Simulation summary

Calculations on YScAsTe [R3m] with HISS yield a D(E) averaged from about 0.2 eV below to about 0.2 eV above E$_{F}$ of 0.441 states/eV per atom and an average Fermi velocity of 4.355 10⁵ m/s.
With DFT-LDA, we obtain for the Ba-Hg-Sn compound BaHgSn [No. 187] a D(E) averaged from about 0.2 eV below to about 0.2 eV above E$_{F}$ of 0.479 states/eV per atom and an average Fermi velocity of 2.895 10⁵ m/s.
Calculations on the titanium iridium silicide Ti$_{2}$IrSi$_{2}$ [No. 127] with TPSS yield a D(E) averaged from about 0.2 eV below to about 0.2 eV above E$_{F}$ of 0.512 states/eV per atom.
Calculations on VWS3Se [P3m1] with r²SCAN+rVV10 yield a D(E) averaged from about 0.2 eV below to about 0.2 eV above E$_{F}$ of 0.119 states/eV per atom, a spin polarisation of the electronic states near the Fermi level of -66.99 % and a maximum spin magnetic moment on a single atom of 1.004 μB.
Calculations on the W-Rh-Al compound WRh$_{3}$Al$_{4}$ [No. 47] with HSE06 hybrid DFT yield a D(E) averaged from about 0.2 eV below to about 0.2 eV above E$_{F}$ of 0.266 states/eV per atom, a Voigt–Reuss–Hill shear modulus of 118.1 GPa, an E$_{VRH}$ of 298.6 GPa, an isotropic Poisson ratio (VRH) of 0.265, a speed of sound (longitudinal, polycrystalline) of 6.344 km s⁻¹ and a polycrystalline shear wave velocity of 3.590 km s⁻¹.
With HISS+SOC, we obtain for the Ta-Nb-Ag-Ni compound TaNbAgNi [No. 99] a D(E) averaged from about 0.2 eV below to about 0.2 eV above E$_{F}$ of 0.481 states/eV per atom and an average Fermi velocity of 3.544 10⁵ m/s.
With optB88-vdW, we obtain for the zirconium vanadium arsenide ZrVAs$_{2}$ [No. 186] (constrained to the ZrTiAs$_{2}$ lattice) a D(E) averaged from about 0.2 eV below to about 0.2 eV above E$_{F}$ of 0.968 states/eV per atom, a spin polarisation of the electronic states near the Fermi level of 57.05 % and a maximum spin magnetic moment on a single atom of 1.779 μB.
With TM, we obtain for Ti2PtAl3 [Cmmm] a D(E) averaged from about 0.2 eV below to about 0.2 eV above E$_{F}$ of 0.649 states/eV per atom.
Calculations on the Al-Zr-Sn compound AlZr$_{2}$Sn [No. 139] with HSE06 hybrid DFT yield a D(E) averaged from about 0.2 eV below to about 0.2 eV above E$_{F}$ of 0.492 states/eV per atom, an average Fermi velocity of 6.659 10⁵ m/s, a Voigt–Reuss–Hill shear modulus of 33.97 GPa, an E$_{VRH}$ of 92.33 GPa, a C$_{11}$ of 125.2 GPa and a C$_{12}$ of 121.7 GPa.
With DFT (PBEsol), we obtain for the calcium platinum gallium oxide Ca$_{2}$PtGaO$_{6}$ [No. 148] (P = 12 GPa) a D(E) averaged from about 0.2 eV below to about 0.2 eV above E$_{F}$ of 0.478 states/eV per atom.
Calculations on TiNb2TaC4 [Pmm2] with optB88-vdW yield a D(E) averaged from about 0.2 eV below to about 0.2 eV above E$_{F}$ of 0.351 states/eV per atom.
Calculations on 1T-TiS$_{2}$ (under uniaxial strain of +1% in the [11-20] direction) with DFT-LDA yield a D(E) averaged from about 0.2 eV below to about 0.2 eV above E$_{F}$ of 0.231 states/eV per atom, an average Fermi velocity of 3.739 10⁵ m/s, an elastic strain energy of 0.745 meV/atom and an axial stress under uniaxial loading (tensile positive) of 1.448 GPa.
Calculations on the barium niobium rhodium arsenide BaNbRhAs$_{2}$ [No. 119] with WC yield a D(E) averaged from about 0.2 eV below to about 0.2 eV above E$_{F}$ of 0.815 states/eV per atom.
Calculations on Sb$_{3}$Se$_{2}$ [No. 166] (-1.2% equibiaxial strain in (0001)) with r²SCAN+SOC yield a D(E) averaged from about 0.2 eV below to about 0.2 eV above E$_{F}$ of 0.582 states/eV per atom, an elastic strain energy of 1.649 meV/atom and an average in-plane stress (tensile positive) of -0.751 GPa.
Calculations on In$_{2}$Al$_{2}$N$_{3}$As [No. 6] (-3% equibiaxial strain in (001)) with SOGGA yield a D(E) averaged from about 0.2 eV below to about 0.2 eV above E$_{F}$ of 0.157 states/eV per atom, an elastic strain energy of 18.66 meV/atom and an average in-plane stress (tensile positive) of -6.440 GPa.
With MS-B86bl, we obtain for HfTiZnIn [P4mm] (+2.4% biaxial strain in the (001) plane) a D(E) averaged from about 0.2 eV below to about 0.2 eV above E$_{F}$ of 0.928 states/eV per atom, an average Fermi velocity of 2.579 10⁵ m/s, an elastic strain energy of 5.397 meV/atom and an average in-plane stress (tensile positive) of 2.032 GPa.
Calculations on the W-Cu-Pd compound W$_{2}$CuPd$_{3}$ [No. 25] (constrained to the W$_{2}$PtPd$_{3}$ lattice) with HSE06 hybrid DFT yield a D(E) averaged from about 0.2 eV below to about 0.2 eV above E$_{F}$ of 0.399 states/eV per atom.
With DFT (PBEsol), we obtain for Hf$_{3}$NbCN$_{3}$ [No. 156] (constrained to the Hf$_{3}$ZrCN$_{3}$ lattice) a D(E) averaged from about 0.2 eV below to about 0.2 eV above E$_{F}$ of 0.225 states/eV per atom.
Calculations on NbTiSSe$_{3}$ [No. 156] with rVV10 yield a D(E) averaged from about 0.2 eV below to about 0.2 eV above E$_{F}$ of 0.647 states/eV per atom, a Voigt–Reuss–Hill shear modulus of 18.50 GPa, an E$_{VRH}$ of 48.79 GPa, a C$_{11}$ of 132.4 GPa, a C$_{12}$ of 45.29 GPa and a C$_{13}$ of 15.21 GPa.
With HSE06 hybrid DFT, we obtain for Zn3RhGa2 [Immm] a D(E) averaged from about 0.2 eV below to about 0.2 eV above E$_{F}$ of 0.293 states/eV per atom.
With LAK, we obtain for the Pt-Pd compound Pt$_{3}$Pd$_{5}$ [No. 166] (constrained to the Pt$_{3}$Ag$_{5}$ lattice) (remark: doubtful) a D(E) averaged from about 0.2 eV below to about 0.2 eV above E$_{F}$ of 2.238 states/eV per atom.
Calculations on the Cu-Hf-Sn compound CuHfSn [No. 186] with HSE06 hybrid DFT yield a D(E) averaged from about 0.2 eV below to about 0.2 eV above E$_{F}$ of 0.293 states/eV per atom.
With TPSS, we obtain for CuTaN2 [P4/mmm] a D(E) averaged from about 0.2 eV below to about 0.2 eV above E$_{F}$ of 0.402 states/eV per atom and an average Fermi velocity of 5.793 10⁵ m/s.
With HSE06 hybrid DFT, we obtain for the lutetium zirconium nitride LuZrN$_{2}$ [No. 166] a D(E) averaged from about 0.2 eV below to about 0.2 eV above E$_{F}$ of 0.207 states/eV per atom and an average Fermi velocity of 9.209 10⁵ m/s.
Calculations on TiCr$_{2}$SiC$_{4}$ [No. 156] with AM05 (remark: doubtful: the average over energy may be far from the value at the Fermi level itself, and can even change the other way) yield a D(E) averaged from about 0.2 eV below to about 0.2 eV above E$_{F}$ of 0.426 states/eV per atom.
Calculations on the La-Ti-Al compound LaTi$_{2}$Al$_{4}$ [No. 139] with HISS+SOC yield a D(E) averaged from about 0.2 eV below to about 0.2 eV above E$_{F}$ of 0.578 states/eV per atom.
With WC, we obtain for HfTiC2 [Pmmn] a D(E) averaged from about 0.2 eV below to about 0.2 eV above E$_{F}$ of 0.151 states/eV per atom.
Calculations on the magnesium tantalum antimonide MgTaSb [No. 129] (constrained to the MgHfSb lattice) with MS-B86bl yield a D(E) averaged from about 0.2 eV below to about 0.2 eV above E$_{F}$ of 0.776 states/eV per atom.
Calculations on InGaAsSb [No. 99] with optPBE-vdW yield a D(E) averaged from about 0.2 eV below to about 0.2 eV above E$_{F}$ of 0.387 states/eV per atom and an average Fermi velocity of 7.539 10⁵ m/s.
Calculations on Bi$_{2}$Se$_{2}$Te [No. 139] with DFT (PBEsol) yield a D(E) averaged from about 0.2 eV below to about 0.2 eV above E$_{F}$ of 0.264 states/eV per atom.
Calculations on the silver indium selenide AgInSe$_{2}$ [No. 166] with DFT-LDA yield a D(E) averaged from about 0.2 eV below to about 0.2 eV above E$_{F}$ of 0.362 states/eV per atom and an average Fermi velocity of 4.238 10⁵ m/s.
Calculations on the niobium titanium nitride NbTiN [No. 129] with HSE06 hybrid DFT yield a D(E) averaged from about 0.2 eV below to about 0.2 eV above E$_{F}$ of 0.318 states/eV per atom.